lanthanum metaphosphate in C2221 was studied in HSE, where its theoretical VBM–CBM gap equals 7.53 eV.
Mg2CdZnS4 in I-42m (temperature: 300, mass of: Cd, mass: 200.6) was studied in Boltzmann equation in r2SCAN, with Cd's mass set to 200.6, where its coherence fraction κ_C/(κ_P + κ_C) at 300 K from r2SCAN BTE calculations with one element's mass modified equals 1.00 %, its 4-phonon to total scattering rate ratio τ_4ph⁻¹/τ_tot⁻¹ for heat-carrying modes with one element's mass rescaled (phonon BTE, r2SCAN, 300 K) equals 12.0 %, its mean free path above which phonons carry half of the heat at 300 K (Boltzmann transport equation, r²SCAN, altered mass for one element) equals 246.2 nm, its κ_L along a at 300 K (BTE, r2SCAN, one element's mass modified) equals 9.91 W m⁻¹ K⁻¹, its phonon thermal conductivity along the b axis at T = 300 K from r²SCAN Boltzmann transport calculations with the mass of one atomic species modified equals 9.91 W m⁻¹ K⁻¹ and its κ_ph ∥ c (300 K, phonon BTE, DFT-r2SCAN, modified mass for one element) equals 7.76 W m⁻¹ K⁻¹.
Li4Zn3Ga in P-4m2 was studied in r²SCAN, where its atomic volume equals 14.2 A^3/atom.
scheelite YLF was studied in r2SCAN0, of the electrons alone, at long wavelengths, where its refractive index anisotropy (Δn) equals 0.025 and its real part of the refractive index equals 1.460. As measured, it has a refractive index of 1.46 (tetragonal, single crystal, average index).
Within r²SCAN, ScOsB2 in Pnma is found to have a relative spread of the superconducting gap Δ_k across the Fermi surface in r2SCAN of 42 %, a superconducting coherence length in the clean limit of 71.1 nm, an intrinsic London penetration depth calculated with r²SCAN of 121 nm, a r2SCAN product λ⟨ω²⟩ of EPC constant and mean square phonon frequency of 935 meV² and an α²F-weighted log-average phonon energy from r2SCAN of 27.8 meV.
Ho3CrO6 in R-3 was studied in HSE, where its maximum phonon frequency ω_max at Γ (HSE06, no NAC) equals 651 cm-1, its IR intensity of the strongest mode (HSE06) equals 1704 km/mol per formula unit, its volume-normalized sum of all IR mode intensities calculated with HSE06 equals 58.16 km/mol per Å³ and its HSE06 intensity of the strongest IR band as a share of the total IR intensity equals 22 %.
Within r2SCAN+rVV10, NaBiTe2 in Fd-3m is found to have a density ρ of 6.30 g/cc, a signed distance to the hull of all other phases (positive above) of -60 meV per atom and a crystal binding energy relative to isolated atoms of 2.81 eV per atom.
Within r²SCAN, Gd4Mo4O11 in Pbam is found to have a density ρ of 8.02 g/cc, a signed distance to the hull of all other phases (positive above) of -43 meV per atom and a crystal binding energy relative to isolated atoms of 6.57 eV per atom.
Mg2VO4 in I4/mmm was studied in r²SCAN, where its density ρ equals 3.65 g/cc, its signed distance to the hull of all other phases (positive above) equals 378 meV per atom and its crystal binding energy relative to isolated atoms equals 5.26 eV per atom. In the lab, Mg2VO4 (spinel, Fd-3m) shows a density of 3.66 g/cm³ (X-ray density).
tristrontium aluminate in I4/mmm was studied in PBE0, where its atomic volume equals 12.8 A^3/atom.
HfWO4 in I41/amd was studied in r2SCAN+U (remark: without scattering by spins), where its r2SCAN+U phonon thermal conductivity in the a direction at 300 K from Boltzmann transport theory equals 15.22 W m⁻¹ K⁻¹, its b-axis lattice thermal conductivity κ_l at T = 300 K from Boltzmann transport theory at the r²SCAN+U level equals 15.22 W m⁻¹ K⁻¹, its r²SCAN+U Boltzmann transport lattice thermal conductivity κ_lat along [001] at 300 K equals 14.63 W m⁻¹ K⁻¹, its r2SCAN+U Boltzmann-transport lattice thermal conductivity κ_l along the highest-κ direction at 300 K equals 15.22 W m⁻¹ K⁻¹ and its r2SCAN+U BTE mean phonon thermal conductivity at 300 K neglecting phonon-isotope scattering equals 15.08 W m⁻¹ K⁻¹.
BaGa2Sb2O7 in R32 was studied in r2SCAN+rVV10, where its density ρ equals 4.92 g/cc, its signed distance to the hull of all other phases (positive above) equals 38 meV per atom and its crystal binding energy relative to isolated atoms equals 4.87 eV per atom.
CsDy2Cl7 in Pnma was studied in r2SCAN+rVV10, where its G-modulus equals 10 GPa and its Young modulus equals 27 GPa.
Li2Sn2Se3 in C2/c was studied in G0W0 from r2SCAN (with r2SCAN's spin-orbit coupling added), where its theoretical E_g^dir (G0W0+SOC) equals 1.79 eV and its theoretical E_g,dir − E_g (G0W0+SOC) equals 0.63 eV.
Within r2SCANh, Cu2Ti3V(PO4)6 in P1 (remark: the magnetic order is undecided) is found to have a largest atomic magnetic moment of 1.44 Bohr magnetons and a magnetisation μ_0M of 0.03 T.
Within phonons alone in r2SCAN, at 300 K, Nb4NiGe in I422 (spin-orbit: if heavy) is found to have a resistivity due to electron-phonon scattering at 300 K of 91.27 uOhm cm and a r2SCAN electron mean free path at 300 K, including any spin-orbit correction of 2.2 nm.
YScNi in P21/m was studied in r²SCAN, where its density ρ equals 5.03 g/cc, its signed distance to the hull of all other phases (positive above) equals 27 meV per atom, its crystal binding energy relative to isolated atoms equals 4.55 eV per atom and its electronic density of states at the Fermi level N(E_F) equals 1.04 per eV per atom.
Within r2SCAN+rVV10, SrAg2Sn2 in I4/mmm is found to have a magnetization M of 0.00 Bohr magnetons per atom.
Pd8GaSn2 in P4/mmm was studied in r²SCAN, where its ΔH_f equals -0.50 eV per atom.
Within GGA-PBEsol, a (105) slab of SrPd2As2 in I4/mmm is found to have a work function of 3.36 eV.
Within r²SCAN, Pd5InAl2 in I4/mmm is found to have a magnetization M of 0.00 Bohr magnetons per atom.
Within r2SCAN+rVV10, RbAsF6 in R-3 is found to have a ΔH_f of -2.69 eV per atom.
Within r²SCAN, the (20-21) surface of YPd2In in P63/mmc is found to have an E_surf of 1.37 J/m².
Within r²SCAN, silver ditungstate in P-1 is found to have a magnetization M of 0.00 Bohr magnetons per atom.